Computed values

hafnium(III) nitride [Fm-3m], vacancy-mediated Rh diffusion, on N's site, paired with a vacancy of N
functional: DFT-r2SCAN
Bader charge of Rh (at the transition state): -1.63 e
magnetic moment of Rh (at the transition state): 0 μB
relaxation volume (at the transition state): 21.5 Å³
shortest Rh-N distance (at the transition state): 2.07 Å
shortest Rh-Hf distance (at the transition state): 2.41 Å

Al3Ru2 [I4/mmm], Rh on the Al site, the lowest of the inequivalent sites
functional: DFT-r2SCAN
Bader charge of Rh: -1.62 e
magnetic moment of Rh: 0 μB
relaxation volume: 0.5 Å³
shortest Rh-Al distance: 2.54 Å
shortest Rh-Ru distance: 2.66 Å

tantalum disilicide [P6222], vacancy-mediated Rh diffusion, on Ta's site, paired with a vacancy of Ta
functional: DFT-r2SCAN
Bader charge of Rh (at the transition state): -0.76 e
magnetic moment of Rh (at the transition state): 0 μB
relaxation volume (at the transition state): 1.0 Å³
shortest Rh-Si distance (at the transition state): 2.51 Å
shortest Rh-Ta distance (at the transition state): 3.04 Å

Rh(111) (clean surface), surface Rh atom (bonded to H and 9 Rh; level with the adsorbate-free surface's top heavy atom; one of 2 alike) beside reacted SiH2 (split into SiH (on Rh) and H (on Rh)), coverage 1.01 per nm²
functional: r²SCAN on r²SCAN+rVV10 geometries
remark: other products may be lower
Bader charge of Rh (ground state): 0.00 e
Bader charge of Rh (with the core hole, counting its charge): -0.12 e